Computed values

With HISS, we obtain for interstitial oxygen in amorphous InGaZnO4 quenched at 270 K/ps (at a site where it rests at charge 0 as a peroxide ion, with O bonded to Zn at 2.02 Å, Ga at 2.06 Å, and O bonded to Ga at 1.98 Å, Zn at 2.03 Å) (remark: a learned potential made the glass; not checked against measurements, and a related check on crystals missed; one site in one model; includes a lasting rearrangement of the glass) a (0/2-) defect level below the bottom of the conduction band of 1.65 eV and a (0/2-) defect level above the top of the valence band of 1.88 eV.